Se2Te2VW (#156)
functional: HISS
theoretical band gap: 0.00 eV